ωB97X-D3(BJ) run on transition state of the gas-phase protolysis Ti(N(CH3)2)2Cl2 + HI → Ti(N(CH3)2)Cl2I + HN(CH3)2, singlet PES finished: magnitude of the imaginary vibrational frequency = 387 cm-1, Hirshfeld fragment charge (first reactant) = 0.18 e
optB86b-vdW on r²SCAN geometries run on TaN [P-6m2], Pt-on-N substitution, chemical-potential range limited by precipitation of the pure elements or by vacancies forming spontaneously, without other compounds as competing phases (remark: not checked against measurements) finished: heat of solution of bulk platinum at the Ta-rich limit = 7.35 eV, heat of solution of bulk platinum at the N-rich limit = 10.02 eV
rev-vdW-DF2 run on a bilayer of SnSSe (S-Sn-Se from the bottom) on ZrS2 sliding from AbC AcB to AbC BaC stacking, sites lettered from the bottom, anions in capitals, strained to a common lattice (remark: not checked against measurements) finished: lattice parameter a = 3.706 angstrom, change in the electrostatic potential discontinuity, top-side minus bottom-side vacuum = -68.4 mV, magnitude of ΔP_2D/2 on switching (out-of-plane dipole per unit area) = 0.303 pC/m
HSE06 run on ordered Mg0.125Zn0.875Se [F-43m], C-on-Mg substitution, atomically ordered alloy finished: FWHM at room temperature of the luminescence from electron capture by a centre of charge +2 = 0.47 eV
r²SCAN+rVV10 run on ferroelectric o-phase (Pca21) HfO2 (111) layer between two grounded Ru (0001) contacts, monodomain layer 10 cation planes thick, abrupt junctions, hcp Ru strained to be commensurate with it, P taken as the difference from cubic fluorite (remark: this method missed its lab check; includes any change in the interface's bonding) finished: change in electron barrier height on polarisation reversal (pointing away from the electrode minus towards it) = -0.30 eV, effective screening length of the electrodes = -0.039 angstrom
HSE06 (relaxed in HSE06) run on O-site F in amorphous In-Ga mixed oxide ([In]:[Ga] = 3:1), threefold O site in the pristine host, with Ga at 1.82 Å and In at 2.23 and 2.24 Å (remark: a learned potential made the glass; not checked against measurements; one site in one model) finished: Fermi level, counted upwards from the conduction band minimum, at which the ion takes two electrons and parts into a neutral O vacancy and a distant ion (charge +1) = 0.94 eV
CCSD(T)//ωB97X-D3(BJ) run on gas-phase reaction of CoCl2 with CH4 giving the oxidative-addition product CoH(CH3)Cl2 (remark: the same calculation in ωB97M-V missed its lab check on activation energies; the saddle lies below the product; a large T1 diagnostic; its basis overbinds saddles with such heavy atoms, so the barrier is probably too low) finished: enthalpic barrier at 298 K from infinitely separated reactants along the doublet reaction path = 167.9 kJ/mol
B3LYP-D4/C-PCM run on third intermediate in the aqueous oxidation of the Cd-Se bond of Cd(OH)(H2O)2-SeH (a cluster model of CdSe) by Br2, 3 further explicit waters, etchant at 1 mol/L, multistep oxidation; at this point: with the bond whole and no new group other than water on the metal after the oxidant has split finished: r(Cd–Se_leaving) = 2.912 angstrom